First-principles data

Task: estimate the GGA-PBEsol result for La3Ni2Ge2 (Immm, no. 71).
Answer: lowest optical phonon at the zone centre (negative if imaginary) 36.74 cm⁻¹

Q: What does LDA give for LaMnTiSi2 (I-4m2, no. 119)?
A: The lowest optical phonon at the zone centre (negative if imaginary) is 150.3 cm⁻¹.

Q: What does SevenNet-l3i5 (machine-learned potential) give for Ti4AuZn3 (P4/mmm, no. 123)?
A: The lowest optical phonon at the zone centre (negative if imaginary) is 57.98 cm⁻¹.

Task: estimate the SevenNet-l3i5 (machine-learned potential) result for W5Al2C3 (R-3m, no. 166).
Answer: lowest optical phonon at the zone centre (negative if imaginary) 12.05 cm⁻¹

Task: estimate the GGA-PBEsol result for Ru3CuPtNi7 (Pmmm, no. 47).
Answer: lowest optical phonon at the zone centre (negative if imaginary) 89.78 cm⁻¹

Task: estimate the PET-MAD-S 1.6 (machine-learned potential) result for Cd3HgSSe3 (P3m1).
Answer: lowest optical phonon at the zone centre (negative if imaginary) 26.14 cm⁻¹

Q: What does HISS give for Sr2NiCuP2 (P-6m2, no. 187)?
A: The lowest optical phonon at the zone centre (negative if imaginary) is 95.73 cm⁻¹.

Task: estimate the GGA-PBEsol result for ordered In0.25Al0.75N (Pm, no. 6).
Answer: lowest optical phonon at the zone centre (negative if imaginary) 130.6 cm⁻¹, mean electronic relative permittivity 5.262 and long-wavelength refractive index (mean over directions) 2.294

Task: estimate the EAM (force field) result for FePd6Ni (P4/mmm).
Answer: lowest optical phonon at the zone centre (negative if imaginary) 97.91 cm⁻¹

Q: What does GGA-PBEsol give for La2Co2ZnCd (P-3m1)?
A: The lowest optical phonon at the zone centre (negative if imaginary) is 25.75 cm⁻¹.

Q: What does rVV10 give for C14H4S12 (P-1, no. 2)?
A: The lowest optical phonon at the zone centre (negative if imaginary) is 43.75 cm⁻¹.

Q: What does HSE06 give for Cs2AgSiBr5Cl (I4mm, no. 107) (remark: doubtful: this method may have relaxed the cell to another structure than the given one)?
A: The lowest optical phonon at the zone centre (negative if imaginary) is 33.00 cm⁻¹.

Q: What does rigid-ion Morse (force field) give for Sr2ZrSnO6 (P21/c, no. 14)?
A: The lowest optical phonon at the zone centre (negative if imaginary) is 83.01 cm⁻¹.

Q: What does PET-MAD-S 1.6 (machine-learned potential) give for CsCaClBr2 (Cmcm, no. 63)?
A: The lowest optical phonon at the zone centre (negative if imaginary) is 41.08 cm⁻¹.

Q: What does GGA-PBEsol give for SrPdBi2O6 (R3, no. 146)?
A: The lowest optical phonon at the zone centre (negative if imaginary) is 80.05 cm⁻¹.

Task: estimate the GGA-PBEsol result for HfZr2TiO8 (C222) (+3% biaxial strain in the (010) plane).
Answer: lowest optical phonon at the zone centre (negative if imaginary) 78.03 cm⁻¹, mean electronic relative permittivity 4.933 and long-wavelength refractive index (mean over directions) 2.221

Q: What does PET-MAD-S 1.6 (machine-learned potential) give for In7P2AsSb4 (R3m)?
A: The lowest optical phonon at the zone centre (negative if imaginary) is 20.74 cm⁻¹.

Q: What does PET-OMAD-S (machine-learned potential) give for Cs4HgP2 (R-3m, no. 166)?
A: The lowest optical phonon at the zone centre (negative if imaginary) is 30.04 cm⁻¹.

Task: estimate the HSE06+D3(BJ) result for C2N2Se (Cmce, no. 64) (at 6 GPa).
Answer: lowest optical phonon at the zone centre (negative if imaginary) -26.11 cm⁻¹

Q: What does GGA-PBEsol give for Ta7Pd6 (R-3m, no. 166)?
A: The lowest optical phonon at the zone centre (negative if imaginary) is 64.61 cm⁻¹.

Task: estimate the PET-OMat-S (machine-learned potential) result for SrRuCuZn (R3m).
Answer: lowest optical phonon at the zone centre (negative if imaginary) 61.93 cm⁻¹

Task: estimate the GGA-PBEsol result for AlTaNi2 (P4/mmm, no. 123).
Answer: lowest optical phonon at the zone centre (negative if imaginary) 142.8 cm⁻¹

Q: What does r2SCAN+D3(BJ) give for C28H20F4N6 (P21/m, no. 11) (remark: doubtful: the cell isn't fully relaxed)?
A: The lowest optical phonon at the zone centre (negative if imaginary) is 23.86 cm⁻¹.

Q: What does GGA-PBEsol give for VMoP2 (P63/mmc, no. 194)?
A: The lowest optical phonon at the zone centre (negative if imaginary) is 136.9 cm⁻¹.

Q: What does MACE-MPA-0 (machine-learned potential) give for V4AuAlB2 (P-6m2, no. 187)?
A: The lowest optical phonon at the zone centre (negative if imaginary) is 53.57 cm⁻¹.

Q: What does PET-OMat-S (machine-learned potential) give for PdAgZnTl (F-43m)?
A: The lowest optical phonon at the zone centre (negative if imaginary) is 74.71 cm⁻¹.

Task: estimate the SevenNet-0 (machine-learned potential) result for W2B3 (Imm2).
Answer: lowest optical phonon at the zone centre (negative if imaginary) 50.44 cm⁻¹

Task: estimate the r2SCAN+D3(BJ) result for C40H60N2O6 (P-1) (at 2 GPa) (remark: doubtful: the cell isn't fully relaxed).
Answer: lowest optical phonon at the zone centre (negative if imaginary) 56.76 cm⁻¹

Q: What does EAM (force field) give for Fe2Pt5Ni3 (C2/m, no. 12)?
A: The lowest optical phonon at the zone centre (negative if imaginary) is 57.24 cm⁻¹.

Task: estimate the MACE-MPA-0 (machine-learned potential) result for BaLaNaS3 (Cmcm).
Answer: lowest optical phonon at the zone centre (negative if imaginary) 13.23 cm⁻¹

Task: estimate the PET-MAD-S 1.6 (machine-learned potential) result for SrCa2TeN4 (Pmn21, no. 31).
Answer: lowest optical phonon at the zone centre (negative if imaginary) 79.30 cm⁻¹

Task: estimate the GGA-PBEsol result for Au2GaPb2 (Cmc21, no. 36).
Answer: lowest optical phonon at the zone centre (negative if imaginary) 11.07 cm⁻¹